First-principles data

1. KCoSe2 in R-3m: PBEsol+U volume 20.7 Å³/atom
2. Pt₈Sc in I4/mmm: HISS theoretical band gap 0.00 eV
3. Cu₂MgSe₂ in R3̄m: GGA-PBEsol energy of formation -0.52 eV/atom
4. La2MnO4 in I4/mmm: r²SCAN+rVV10 largest spin moment on one atom 2.833 μB
5. TaSnGe₂ in Pmc2₁: HSE12 density of states within about 0.2 eV of the Fermi level 0.270 states/eV per atom
6. Zn₂TiSi in P4/mmm, +1% biaxial strain in the (001) plane: r²SCAN strain normal to the (001) plane -0.576 %
7. SiSn in P3m1, +2.4% biaxial strain in the (10-10) plane, other dimensions held: vdW-DF-cx density of states within about 0.2 eV of the Fermi level 0.189 states/eV per atom
8. CaAl4As4Se in R3m: GGA-PBEsol lowest optical phonon at the zone centre (negative if imaginary) -27.84 cm⁻¹